Simulation summary

| Formula | Space group | Case | Functional | Remark | Result | observed |
|---|---|---|---|---|---|---|
| rhombohedral Y₂SiTe | #166 | (101̄4) face | the study of adsorption in HSE06 (starting from r²SCAN's structures) | at this coverage | adsorption energy of C by HSE06 2.83 eV | - |
| orthorhombic Zn₃WN₄ | #31 | - | r²SCANh | - | volume 12.2 Å³ per atom | - |
| orthorhombic LaPdSn₂ | #63 | (110) face | DFT (r2SCAN) | on (110), next to La and Sn | barrier to splitting gaseous H2 in r2SCAN 0.072 eV; barrier to splitting adsorbed H2 in r2SCAN 0.23 eV; transition-state energy for splitting H2 in r2SCAN 0.07 eV; energy of H2's fragments side by side in r2SCAN -0.18 eV | - |
| tetragonal BaLa₂ZnO₅ | #140 | interstitial silver atom | DFT (r2SCAN) | - | binding energy of one added Ag atom -4.39 eV; volume that one added Ag atom takes up 34.4 Å³; change of the cell's net moment with one Ag atom added 1 μB | - |
| tetragonal TiIrPt₂ | #123 | - | DFT (r2SCAN) | - | shear modulus 149 GPa; Young's modulus 381 GPa | - |
| CaLaAlO4 | Cmcm | - | hybrid DFT (HSE06) | - | calculated least direct gap 4.83 eV; calculated band gap with spin-orbit coupling 4.83 eV; density 5.33 g/cm³; energy above competing phases 30 meV/atom | - |
| cubic Sr₇MgSn₈F₄₈ | #225 | - | r²SCAN0 | - | magnetic moment 0.00 μB per atom | - |
| CdGeO₃ ilmenite | #148 | - | DFT (r2SCAN) | - | bulk modulus 176 GPa | - |
| triclinic Cu₈TiSn₃S₁₂ | #1 | - | hybrid DFT (HSE06) | - | density 4.49 g/cm³; energy above competing phases 19 meV/atom | - |
| monoclinic Bi₂O₅ | #15 | NSP calculation | DFT (r2SCAN) | - | formation energy -0.73 eV per atom | - |
| monoclinic InV₃O₉ | #11 | - | hybrid DFT (HSE06) | - | formation energy -2.06 eV per atom | - |
| orthorhombic La₂TlN | #63 | (041) face | DFT (r2SCAN) | - | surface energy 0.87 J/m² | - |
| cubic HfAs | #225 | - | DFT (r2SCAN) | - | formation energy -1.06 eV per atom | - |
| tetragonal Cu₃Au₂ | #83 | (110) face | DFT (r2SCAN) | - | surface energy 1.39 J/m² | Cu0.6Au0.4 (alloy): mean surface energy 0.93 J/m² (1123 K) |
| Cu3AsO4 | I-42m | - | DFT (r2SCAN) | - | density 5.71 g/cm³; energy above competing phases 157 meV/atom; cohesive energy 3.96 eV/atom; states at Fermi level 0.25 per eV per atom | - |
| tetragonal Y₄Al₂N | #139 | - | r²SCAN+rVV10 | - | density 4.15 g/cm³; energy above competing phases 158 meV/atom; cohesive energy 5.00 eV/atom; states at Fermi level 0.56 per eV per atom | - |
| tetragonal SrZn₄Ge₃ | #123 | (101) face | DFT (r2SCAN) | - | surface energy 0.70 J/m² | - |
| hexagonal Gd₃CoAl₃Si₂ | #189 | - | DFT (r2SCAN) | - | magnetic moment 0.00 μB per atom | - |
| Sc2Ni2Sn | P4/mbm | - | BEEF-vdW | - | formation energy -0.61 eV per atom | - |
| tetragonal LiNiNbO₄ | #95 | (110) face, on: cation | r²SCAN+U | - | adsorption energy of CO on a metal or metalloid ion -0.61 eV; adsorption energy of H2O on a metal or metalloid ion -1.02 eV; adsorption energy of CO on a metal or metalloid ion less that of H2O 0.41 eV | - |
| Sc16Ge7BSe32 | P-43m | - | HSEsol | - | calculated band gap 0.00 eV | - |
| Pt2InTe3 | P-3m1 | - | r²SCAN+rVV10 | - | formation energy -0.48 eV per atom | - |
| RbNaPrNbO5 | P4/nmm | - | hybrid DFT (HSE06) | 4f levels left out | calculated least direct gap 4.87 eV | - |
| Ba7VO2(O2)7 | Cm | (100) surface | DFT (r2SCAN) | may be polar | surface energy 0.31 J/m² | - |